Calculated properties

scalar-relativistic ωB97M-V gives an isolated pair of neutral Ni and Hg atoms (lowest electronic state found, classical scattering by the repulsive part of the potential, by centre-of-mass energy) (remark: not checked against measurements) a momentum-transfer cross section at 100 eV of 4.63 Å², a momentum-transfer cross section at 300 eV of 2.94 Å², a momentum-transfer cross section at 1000 eV of 1.65 Å² and a momentum-transfer cross section at 3000 eV of 0.926 Å². scalar-relativistic Hartree-Fock predicts that the H + Si system (two neutral atoms in free space) (vs. Ecm, classical scattering on the repulsive part of V(r), lowest state found) (remark: not checked against measurements) has a momentum-transfer cross section at 100 eV of 0.706 Å², a momentum-transfer cross section at 300 eV of 0.248 Å² and a momentum-transfer cross section at 1000 eV of 0.0684 Å². scalar-relativistic CCSD(T) predicts that an isolated pair of neutral H and Sc atoms (lowest electronic state found, classical scattering by the repulsive part of the potential, by centre-of-mass energy) (remark: not checked against measurements) has a momentum-transfer cross section at 100 eV of 0.808 Å², a momentum-transfer cross section at 300 eV of 0.354 Å², a momentum-transfer cross section at 1000 eV of 0.106 Å² and a momentum-transfer cross section at 3000 eV of 0.0281 Å². scalar-relativistic r2SCAN predicts that the Cd + In system (two neutral atoms in free space) (vs. Ecm, classical scattering on the repulsive part of V(r), lowest state found) (remark: not checked against measurements) has a momentum-transfer cross section at 100 eV of 5.43 Å², a momentum-transfer cross section at 300 eV of 3.54 Å², a momentum-transfer cross section at 1000 eV of 1.97 Å² and a momentum-transfer cross section at 3000 eV of 1.08 Å². scalar-relativistic LDA predicts that the Br + Sn system (two neutral atoms in free space) (vs. Ecm, classical scattering on the repulsive part of V(r), lowest state found) (remark: not checked against measurements) has a momentum-transfer cross section at 100 eV of 4.91 Å², a momentum-transfer cross section at 300 eV of 3.10 Å², a momentum-transfer cross section at 1000 eV of 1.74 Å² and a momentum-transfer cross section at 3000 eV of 0.909 Å². scalar-relativistic MP2 gives the Nb + Ru system (two neutral atoms in free space) (vs. Ecm, classical scattering on the repulsive part of V(r), lowest state found) (remark: not checked against measurements; less sure, as one determinant describes the pair poorly; far from CCSD(T), as second order isn't enough) a momentum-transfer cross section at 100 eV of 4.31 Å², a momentum-transfer cross section at 300 eV of 2.96 Å², a momentum-transfer cross section at 1000 eV of 1.75 Å² and a momentum-transfer cross section at 3000 eV of 0.930 Å². scalar-relativistic LDA predicts that the Zr + Pb system (two neutral atoms in free space) (vs. Ecm, classical scattering on the repulsive part of V(r), lowest state found) (remark: not checked against measurements) has a momentum-transfer cross section at 100 eV of 5.68 Å², a momentum-transfer cross section at 300 eV of 3.62 Å², a momentum-transfer cross section at 1000 eV of 2.07 Å² and a momentum-transfer cross section at 3000 eV of 1.14 Å². scalar-relativistic r2SCAN predicts that the Xe + Ta system (two neutral atoms in free space) (vs. Ecm, classical scattering on the repulsive part of V(r), lowest state found) (remark: not checked against measurements) has a momentum-transfer cross section at 100 eV of 6.01 Å², a momentum-transfer cross section at 300 eV of 3.79 Å², a momentum-transfer cross section at 1000 eV of 2.13 Å² and a momentum-transfer cross section at 3000 eV of 1.20 Å². scalar-relativistic PBE0 gives the Ne + I system (two neutral atoms in free space) (vs. Ecm, classical scattering on the repulsive part of V(r), lowest state found) (remark: not checked against measurements) a momentum-transfer cross section at 100 eV of 3.49 Å², a momentum-transfer cross section at 300 eV of 2.13 Å², a momentum-transfer cross section at 1000 eV of 1.04 Å² and a momentum-transfer cross section at 3000 eV of 0.489 Å². scalar-relativistic LDA gives the C + Bi system (two neutral atoms in free space) (vs. Ecm, classical scattering on the repulsive part of V(r), lowest state found) (remark: not checked against measurements) a momentum-transfer cross section at 100 eV of 3.08 Å², a momentum-transfer cross section at 300 eV of 1.81 Å², a momentum-transfer cross section at 1000 eV of 0.897 Å² and a momentum-transfer cross section at 3000 eV of 0.414 Å². scalar-relativistic MP2 gives an isolated pair of neutral Sr and Cd atoms (lowest electronic state found, classical scattering by the repulsive part of the potential, by centre-of-mass energy) (remark: not checked against measurements; less sure, as one determinant describes the pair poorly) a momentum-transfer cross section at 100 eV of 5.06 Å², a momentum-transfer cross section at 300 eV of 3.16 Å², a momentum-transfer cross section at 1000 eV of 1.79 Å² and a momentum-transfer cross section at 3000 eV of 0.941 Å². scalar-relativistic LDA predicts that the Fe + Ni system (two neutral atoms in free space) (vs. Ecm, classical scattering on the repulsive part of V(r), lowest state found) (remark: not checked against measurements) has a momentum-transfer cross section at 100 eV of 3.04 Å², a momentum-transfer cross section at 300 eV of 1.92 Å², a momentum-transfer cross section at 1000 eV of 1.04 Å² and a momentum-transfer cross section at 3000 eV of 0.557 Å². scalar-relativistic PBE0 predicts that the Br + I system (two neutral atoms in free space) (vs. Ecm, classical scattering on the repulsive part of V(r), lowest state found) (remark: not checked against measurements) has a momentum-transfer cross section at 100 eV of 5.34 Å², a momentum-transfer cross section at 300 eV of 3.31 Å², a momentum-transfer cross section at 1000 eV of 1.81 Å² and a momentum-transfer cross section at 3000 eV of 0.943 Å². scalar-relativistic PBE0 predicts that the Cu + Pt system (two neutral atoms in free space) (vs. Ecm, classical scattering on the repulsive part of V(r), lowest state found) (remark: not checked against measurements) has a momentum-transfer cross section at 100 eV of 4.37 Å², a momentum-transfer cross section at 300 eV of 2.83 Å², a momentum-transfer cross section at 1000 eV of 1.63 Å² and a momentum-transfer cross section at 3000 eV of 0.922 Å². scalar-relativistic LDA gives the Li + Cl system (two neutral atoms in free space) (vs. Ecm, classical scattering on the repulsive part of V(r), lowest state found) (remark: not checked against measurements) a momentum-transfer cross section at 100 eV of 1.47 Å², a momentum-transfer cross section at 300 eV of 0.687 Å², a momentum-transfer cross section at 1000 eV of 0.258 Å² and a momentum-transfer cross section at 3000 eV of 0.0813 Å². scalar-relativistic MP2 predicts that an isolated pair of neutral Ge and Au atoms (lowest electronic state found, classical scattering by the repulsive part of the potential, by centre-of-mass energy) (remark: not checked against measurements) has a momentum-transfer cross section at 100 eV of 4.73 Å² and a momentum-transfer cross section at 300 eV of 3.12 Å².